r²SCAN + T-matrix run on diamond (carbon), substitutional As dopant, in the q = +1 charge state (remark: not checked against measurements) finished: lowest resonant phonon-scattering frequency, sharp or broad, from the scattering phase shifts = 9.3 THz
binary-encounter-Bethe (BEB) theory on G0W0 levels//ωB97X-D3(BJ) run on gaseous Ge(OH)(OtBu), name: (tert-butoxo)(hydroxo)germanium (remark: not checked against measurements) finished: incident electron energy at maximum ionization cross section = 76 eV
r²SCAN+rVV10//rev-vdW-DF2 run on reaction Co(iPr-dad)2* → Co(CH3CH(CH3)NCHCNCH(CH3)CH3)(iPr-dad)* + H* on Co/Si-terminated CoSi(100) precovered with 14.1 Si per nm², 1.56 nm² cell, iPr-dad: 1,4-diisopropyl-1,4-diazabutadiene (remark: the same calculation in rev-vdW-DF2 missed its lab check on clean surfaces' barriers; the surface itself rearranges; the slab's lower magnetic state isn't used) finished: E_TS − E(gas-phase reactant) = -0.40 eV, change in transition-state energy from the clean surface, with both energies relative to the gas = 0.73 eV
DFT (r2SCAN) run on Cu_Co at the CSL interface between B20-type CoSi(001) and WC-type TaN(0001) with Ta termination of the TaN, solute coverage 1 atom per 1.54 nm², 8:21 coincidence cell, 0° rotation, TaN strained -0.5% and -1.5% (remark: not checked against measurements; an idealized interface, with no sites tried inside the TaN; r2SCAN probably overstates its magnetism; the host has moments that may be an artifact; the interface was relaxed in a higher electronic state) finished: minimum segregation energy over all sites, relative to a substitutional site in bulk CoSi (negative if bound) = -0.48 eV